[our DFT code (r²SCAN)] 10^20.11 cm⁻³ Ga-doped Si–25 at.% Ge grown at a temperature of 400 °C: log10 hole carrier concentration (cm-3) = 20.11, acceptor ionisation energy = 0.0320 eV, supersaturation Δμ = 0.239 eV
[VASP (PBEsol with hybrid band edges)] Nb-doped WS₂ (10^19.2 cm⁻³) grown at 1100 °C with an anion share of 0.8: log10 hole carrier concentration (cm-3) = 17.96, supersaturation Δμ = -0.864 eV
[VASP (PBEsol)] WSe2 with 10% WS2, doped with 10^20.7 cm⁻³ Ta, grown at 1100 °C with anion share 0.8: log10 hole carrier concentration (cm-3) = 20.70, supersaturation Δμ = -0.260 eV
[VASP (PBEsol with hybrid band edges)] InSe:Cd (20% GaSe, [Cd] = 10^16.7 cm⁻³, growth temperature 325 °C, anion share 0.6): log10 hole carrier concentration (cm-3) = 14.92, log₁₀ of the concentration of compensating charges in cm⁻³ = 16.69, log10 of the solubility limit in cm⁻³ = 16.52, supersaturation Δμ = 0.0423 eV
[our DFT code (r²SCAN)] Nb-doped WSe₂ (10^20.6 cm⁻³) grown at 1100 °C with an anion share of 0.8: log10 hole carrier concentration (cm-3) = 20.60, acceptor ionisation energy = 0.0823 eV, supersaturation Δμ = -0.287 eV
[VASP (PBEsol with hybrid band edges)] CuI doped to 10^15.5 cm⁻³ with lithium and grown at 350 °C in 10^0 bar of hydrogen with the anion chemical potential a fraction 0.4 of the way from the anion-poor to the anion-rich limit (remark: hydrogen from H2 or its compound with the anion, whichever gives it the lower chemical potential): log10 hole carrier concentration (cm-3) = 18.59, log₁₀ of the concentration of compensating charges in cm⁻³ = 18.43, log10 of the solubility limit in cm⁻³ = 21.43, supersaturation Δμ = -0.734 eV
[VASP (PBEsol with hybrid band edges)] CuGaS₂:Zn (N_Zn = 10^20.5 cm⁻³, T_growth = 900 °C, anion share = 1, Cu share = 1): log10 hole carrier concentration (cm-3) = 16.66, log10 of the solubility limit in cm⁻³ = 21.27, supersaturation Δμ = -0.189 eV
[HSE (33% exact exchange) defect energies in mass action] SnS:Tl (50% SnSe, [Tl] = 10^19.04 cm⁻³, growth temperature 300 °C, anion share 1): log10 hole carrier concentration (cm-3) = 19.04
[VASP (PBEsol with hybrid band edges)] 4H polytype of SiC containing 10^20.7 Al dopant atoms/cm³ after growth at 2000 °C in a 10^−1 bar hydrogen ambient with anion share 1 (remark: hydrogen from H2 or its compound with the anion, whichever gives it the lower chemical potential): log10 hole carrier concentration (cm-3) = 18.29, acceptor ionisation energy = 0.354 eV, supersaturation Δμ = 0.431 eV
[VASP (PBEsol)] GaSe, doped with 10^18 cm⁻³ Zn, grown at 900 °C with anion share 0.8: log10 hole carrier concentration (cm-3) = 17.54, log₁₀ of the concentration of compensating charges in cm⁻³ = 17.38, log10 of the solubility limit in cm⁻³ = 18.98, supersaturation Δμ = -0.271 eV
[VASP (PBEsol with hybrid band edges)] P-doped MoS₂ (10^17.85 cm⁻³) grown at 635 °C with an anion share of 0.65: log10 hole carrier concentration (cm-3) = 16.37, log10 of the solubility limit in cm⁻³ = 16.97, supersaturation Δμ = 0.275 eV
[our DFT code (r²SCAN)] ZnTe doped to 10^19.3 cm⁻³ with phosphorus and grown at 1000 °C in 10^0 bar of hydrogen with the anion chemical potential a fraction 0 of the way from the anion-poor to the anion-rich limit: log10 hole carrier concentration (cm-3) = 19.30, supersaturation Δμ = -0.572 eV
[VASP (PBEsol with hybrid band edges)] WS₂:Ta (25% MoS₂, [Ta] = 10^20.65 cm⁻³, growth temperature 1100 °C, anion share 0.6): log10 hole carrier concentration (cm-3) = 20.65, log10 of the solubility limit in cm⁻³ = 20.58, supersaturation Δμ = 0.0530 eV
[HSE (33% exact exchange) defect energies with mass action] 450 °C-annealed ZnTe with a MgTe content of 3% and phosphorus doping of 10^18 cm⁻³ (growth conditions: 500 °C, anion share 0.25, 10^−1 bar hydrogen): log10 hole carrier concentration (cm-3) = 17.81, log₁₀ of the concentration of compensating charges in cm⁻³ = 14.13, supersaturation Δμ = -0.0448 eV
[HSE (33% exact exchange) defect energies in mass action] Cd-doped GaSb (10^18.93 cm⁻³) grown at 520 °C with an anion share of 0.5: log10 hole carrier concentration (cm-3) = 18.93, supersaturation Δμ = -0.294 eV
[HSE (33% exact exchange) defect energies in mass action] CuGaSe₂ grown in a hydrogen ambient (10^0 bar, 950 °C, anion share 1, Cu share 1) with Be at a doping level of 10^20.2 cm⁻³ and given a post-growth anneal at 600 °C: log10 hole carrier concentration (cm-3) = 20.08, supersaturation Δμ = -0.0918 eV
[our DFT code (r²SCAN)] boron-doped silicon with a dopant concentration of 10^19.1 cm⁻³, grown at 1150 °C under a hydrogen partial pressure of 10^−2.5 bar and subsequently annealed at 400 °C: log10 hole carrier concentration (cm-3) = 19.10, log10 of the solubility limit in cm⁻³ = 20.08, supersaturation Δμ = -0.360 eV
[our DFT code (r²SCAN)] Be-doped BAs (10^19 cm⁻³) grown at 900 °C with an anion share of 0: log10 hole carrier concentration (cm-3) = 19.00, acceptor ionisation energy = 0.0464 eV, supersaturation Δμ = -0.247 eV
[HSE (33% exact exchange) defect energies in mass action] (Be, Sb) co-doped GaAs–40% GaP (10^17.9 cm⁻³ Be, 10^20.5 cm⁻³ Sb) grown at 1000 °C and anion share 0.5: log10 hole carrier concentration (cm-3) = 17.81, supersaturation Δμ = -0.229 eV
[HSE06 defect energies in mass action] MoS2 with 15% WS2, doped with 10^17.95 cm⁻³ P, grown at 650 °C with anion share 0.67: log10 hole carrier concentration (cm-3) = 16.77, log10 of the solubility limit in cm⁻³ = 17.10, supersaturation Δμ = 0.279 eV
[VASP (PBEsol with hybrid band edges)] Na-doped SnO (10^19.7 cm⁻³) grown at 250 °C with an anion share of 1: log10 hole carrier concentration (cm-3) = 19.61, log₁₀ of the concentration of compensating charges in cm⁻³ = 14.19
[HSE (33% exact exchange) defect energies in mass action] SnS, doped with 10^19.5 cm⁻³ Na, grown at 650 °C with anion share 1: log10 hole carrier concentration (cm-3) = 19.74, log₁₀ of the concentration of compensating charges in cm⁻³ = 15.63, supersaturation Δμ = -0.209 eV
[VASP (PBEsol)] 600 °C-annealed CdTe with a ZnTe content of 10% and sodium doping of 10^18.9 cm⁻³ (growth conditions: 1000 °C, anion share 0.5, 10^0 bar hydrogen): log10 hole carrier concentration (cm-3) = 18.26, acceptor ionisation energy = 0.0493 eV, log₁₀ of the concentration of compensating charges in cm⁻³ = 18.44, log10 of the solubility limit in cm⁻³ = 20.57, supersaturation Δμ = -0.328 eV
[VASP (PBEsol with hybrid band edges)] silicon grown at 750 °C under a hydrogen partial pressure of 10^0 bar with indium and tin concentrations of 10^18.7 and 10^20 cm⁻³ respectively: log10 hole carrier concentration (cm-3) = 18.14, log₁₀ of the concentration of compensating charges in cm⁻³ = 13.16, supersaturation Δμ = 0.782 eV